Task: estimate the DFT (PBEsol) result for diffusion of the Si vacancy along the coincidence interface of Pnma NiSi(010) with Ta-terminated WC-type TaN(0001) (matched at 5:19 surface cells, rotated by 7.4°, TaN strained by 3.5% and -3%) (remark: the same calculation in r2SCAN missed its lab check; an idealized interface).
Answer: segregation energy from the same defect in bulk NiSi (negative if bound) -0.97 eV

Task: estimate the RPBE result for diffusion of the Si self-interstitial along the (110) twin boundary in MnP-type NiSi (remark: not checked against measurements; the defect's lowest form includes an antisite, and might come apart).
Answer: segregation energy from the same defect in bulk NiSi (negative if bound) -0.51 eV